Calculated properties

hexagonal Pd2Ge in P-62m, dilute P impurity / DFT (r2SCAN) (remark: it replaces Ge) / dissolution enthalpy under solute-saturated conditions: -0.18 eV / relaxation volume ΔV_rel: -3.5 Å³ per solute atom
monoclinic barium bismuth oxide Ba2Bi2O5 in P21/c / DFT (r2SCAN) / V/N: 18.9 Å³ per atom
CuPt-ordered In0.5Ga0.5P, O replacing P, Wyckoff position 3a (0, 0, 0.62) / r2SCAN with HSE06 band edges / number of unpaired electrons (q = +1): 0.00 / number of unpaired electrons (q = 0): 1 / number of unpaired electrons (q = -1): 0.00
monoclinic strontium tungsten oxide SrW2O6 in C2/m, (001) face, top layer a half layer of Sr, then 3 O, from the bulk band edges / r2SCAN+U / EA: 1.02 eV
tetragonal thulium platinum silicide TmPt2Si2 in I4/mmm, (101) face, top layer a half layer of Tm, then Pt / DFT (r2SCAN) / directionally averaged tensile surface stress: 1.3 N/m
trigonal strontium nickel niobate in P-3m1, (0001) face, top layer a half layer of Ni, then SrO3, from the bulk band edges / r2SCAN+U / IP: 4.63 eV
pyrite-type PbO2 in Pa-3 / DFT (r2SCAN) / Pb–O nearest-neighbor distance: 2.19 Å
CuHg2InS4 in Pmn21, In on Hg's site, in the growth that favours it most / r2SCAN with HSE06 band edges / midgap formation energy: -0.24 eV
monoclinic Pd(SO4)2 in C2/m, (100) face, top layer O, then S, O and 2 O, from the bulk band edges / hybrid DFT (HSE06) / IP: 10.40 eV
wurtzite gallium(III) nitride in P63mc, pair made of Zn replacing Ga and Cd replacing Ga / hybrid DFT (HSE06) (remark: shallow levels aren't counted) / most positive stable net charge: 0 e / minimum stable defect charge q: -2 e
orthorhombic strontium titanium oxide in Imma, neutral Sr vacancy, under strontium-rich conditions / DFT (r2SCAN) / E_form: 9.41 eV
orthorhombic barium hydroxide bromide in Pnma, (100) face, top layer H, then Ba, from the bulk band edges / DFT (r2SCAN) / IP: 5.32 eV